First-principles data

[RPA on RPBE's orbitals, for r²SCAN's lowest face] L12 TiAl3 in Pm-3m: RPA surface energy = 1.12 J/m2
[RPA on RPBE's orbitals, for r²SCAN's lowest face] Al3Cu2Sr in P6/mmm: RPA surface energy = 1.18 J/m2
[RPA on RPBE's orbitals, for r²SCAN's lowest face] AlGa2Nb in I4/mmm: RPA surface energy = 1.74 J/m2
[RPA on RPBE's orbitals, for r²SCAN+rVV10's lowest face] AcCu3 in R-3m: RPA surface energy = 1.10 J/m2
[RPA on RPBE's orbitals, for r²SCAN's lowest face] ZrGaAlGe in I-4m2: RPA surface energy = 1.06 J/m2
[RPA on RPBE's orbitals, for r²SCAN+rVV10's lowest face] Ca2InNTl3 in P3m1: RPA surface energy = 0.49 J/m2
[RPA on RPBE's orbitals, for r²SCAN+rVV10's lowest face] CaO2Y2 in I4/mmm: RPA surface energy = 0.74 J/m2
[RPA on RPBE's orbitals, for r²SCAN's lowest face] MoNbTi in P3m1: RPA surface energy = 2.54 J/m2
[RPA on RPBE's orbitals, for r²SCAN+rVV10's lowest face] rock-salt LaS in Fm-3m: RPA surface energy = 0.81 J/m2
[RPA on RPBE's orbitals, for r²SCAN's lowest face] Hf2In in P6_3/mmc: RPA surface energy = 1.52 J/m2
[RPA on RPBE's orbitals, for r²SCAN's lowest face] SiTc2 in I4/mmm: RPA surface energy = 2.63 J/m2
[RPA on RPBE's orbitals, for r²SCAN+rVV10's lowest face] STi in P4/nmm: RPA surface energy = 0.34 J/m2
[RPA on RPBE's orbitals, for r²SCAN's lowest face] chalcopyrite BeN2Si: RPA surface energy = 2.81 J/m2
[RPA on RPBE's orbitals, for r²SCAN+rVV10's lowest face] Al2N2Ti3 in R-3m: RPA surface energy = 1.19 J/m2
[RPA on RPBE's orbitals, for r²SCAN's lowest face] Al2LiNi in P4/mmm: RPA surface energy = 1.15 J/m2
[RPA on RPBE's orbitals, for r²SCAN's lowest face] Ir4Pt4TaW3 in Amm2: RPA surface energy = 2.66 J/m2